Computed values

With r2SCAN with semicore states, we obtain for an O atom (bonded to 2 In, 1 Ga and 1 Zn at 1.91 to 2.54 Å) in InGaZnO4 quenched into the amorphous state at 3 K ps⁻¹ (defect-free, melt-quenched sample 8) (remark: such values missed their lab check; a learned potential made the glass) a nuclear quadrupole coupling constant C_Q of ¹⁷O of 3.88 MHz.